Computed values

## Mg2NiAg [No. 123]
AM05 results
remark: doubtful: it includes the strain energy of another functional's geometry
formation energy from the elements: -0.14 eV per atom